When GaInSb2 [P3m1] is calculated with revPBE, the C44 is 18.27 GPa.
We ran LDA on NiO<sub>8</sub>ICl [R3] and found that its net magnetization is 0.2 μB per atom.
When CuAu-ordered InGaP2 [P-4m2] is calculated with PBE, the mean atomic volume is 24 Å³ per atom.
When LiAgCl<sub>2</sub> [R-3m] is calculated with HSE06+D4, the computed min. direct gap is 4.511 eV.
When SiC (alpha, P63mc) is measured, the shear modulus is 192 GPa (293 K). When SiC (α, P63mc) is measured, the Young's modulus is 414 GPa (ceramic). When wurtzite silicon carbide (started as wurtzite) is calculated with non-SCC DFTB (tight binding), the G<sub>Hill</sub> is 186.9 GPa, the polycrystalline Young's modulus (Hill) is 424.9 GPa, the C11 is 464.8 GPa, the C12 is 83.09 GPa, the C13 is 37.84 GPa and the C33 is 506.2 GPa.
When FeLa<sub>2</sub>BiO<sub>6</sub> [R-3] (+1.6% uniaxial strain along [1-100]) is calculated with PBEsol, the computed bandgap is 0.0 eV.
We ran PBEsol on Si<sub>2</sub>SnGe [P31m] (-1% biaxial strain in the (0001) plane) and found that its unit cell dimension a is 6.960 angstrom, its lattice parameter c is 6.724 angstrom, its density is 4.372 g cm⁻³, its ⟨d<sub>NN</sub>⟩ is 2.419 angstrom, its minimum first-shell coordination distance d<sub>min</sub> of Ge is 2.363 angstrom and its d<sub>max</sub> from Ge to its first coordination shell is 2.644 angstrom.
When Hf<sub>4</sub>CN<sub>2</sub> [I-4m2] is calculated with PBEsol, the mean density of states in a window of roughly ±0.2 eV centred on E<sub>F</sub> is 0.561 states/eV per atom.